GGA-PBEsol run on CoPt2NiSi4 (Pm) (remark: doubtful: it includes the strain energy of another functional's geometry) finished: energy of formation = -0.67 eV/atom
MACE-MPA-0 (machine-learned potential) run on ScGa2AlSe6 (R3) finished: energy of formation = -0.79 eV/atom
r²SCAN run on Pb3La3TlGa2 (P3) (remark: doubtful: it includes the strain energy of another functional's geometry) finished: energy of formation = -0.55 eV/atom
SevenNet-0+D3(BJ) (machine-learned potential) run on GaSbSe2Te (R3m) finished: energy of formation = -0.31 eV/atom